First-principles data

Crystal; Space group; Case; Theory; Remark; Result
ordered Ge₁.₅Si₁.₅N₄; Pm; under uniaxial strain of -1% in the [001] direction; PET-OMAD-S+D3(BJ) (machine-learned potential); -; volume 11.2 A^3/atom
ZrPbCa₂O₆; Fm3̄m; -; HSE06@PBE; -; calculated lowest direct bandgap 4.524 eV
ordered RuGe₀.₂₅Si₀.₇₅; R3; -; PBE; -; ΔEf -0.52 eV/atom
PtHfSi; F4̄3m; under uniaxial strain of +3% in the [001] direction; HSE06@PBE; -; calculated lowest direct bandgap 2.595 eV
ordered Ga₀.₇₅Al₀.₂₅N; Cm; under uniaxial strain of +2.4% in the [001] direction, other dimensions fixed; GFN1-xTB (tight binding); -; "energy difference ΔE with respect to the unstrained lattice 3.887 meV per atom; uniaxial tensile stress (negative in compression) 3.961 GPa"
SnPbCs₂I₆; P4/m; -; PET-OMat-S (machine-learned potential); -; lowest zone-center optical phonon frequency (negative if imaginary) -48.18 cm^-1
Os; P6₃/mmc; (0001) biaxial strain, ε = +0.75%; PBEsol; without LO-TO splitting; highest phonon wavenumber at q = 0 (without LO–TO splitting) 223 cm^-1
ordered Ba₀.₅Sr₀.₅Pt₅; P6/mmm; (0001) biaxial strain, ε = -2%; PBE; -; relative change in the (0001) interplanar spacing 1.545 %
MnFeNi2; Pmmm; -2% biaxial strain in the (001) plane; PBEsol; -; net spin moment 0.00 Bohr magnetons per atom
ordered Sc₀.₅Ga₀.₅N; C2/m; (001) in-plane biaxial strain of +3%, no out-of-plane cell relaxation; LDA; -; calculated band-gap energy 1.04 eV
Li6MnO4; P63mc; -; r2SCAN; -; maximum spin magnetic moment on a single atom 3.623 Bohr magnetons
Hf3Pd2Si3; Cmcm; -; SevenNet-0 (machine-learned potential); -; "modulus of rigidity (Hill average) 41.57 GPa; VRH-averaged elastic modulus E 114.7 GPa; νH 0.380; longitudinal wave speed cL in a polycrystal 4.560 km s⁻¹; transverse sound velocity vt of the polycrystalline aggregate 2.008 km s⁻¹; Debye temperature from elastic constants 263.7 K"